formula	symmetry	system	method	remark	result
NiIrGe2	P21/m	-	PET-OMat-S (machine-learned potential)	without LO-TO splitting	maximum zone-center phonon frequency (no LO-TO splitting) 265 1/cm
ordered Ba1.5Sr1.25Ca0.25Mg	C2/m, No. 12	-	DFT-r2SCAN	-	mean atomic volume 49.5 Å³/atom
ordered MoS0.5Te0.75Se0.75	Pm, No. 6	-	r2SCAN+rVV10	-	lattice parameter a 5.811 Å; length of lattice vector b 3.357 Å; unit-cell edge length c 13.37 Å; density 6.798 g/cm^3; ⟨d_NN⟩ 2.518 Å; β (conventional cell) 90.60 °
Ti3Mo2C2N3	R3m, No. 160	at 5 gigapascals	DFT-HSE06	-	computed bandgap energy 0.00 eV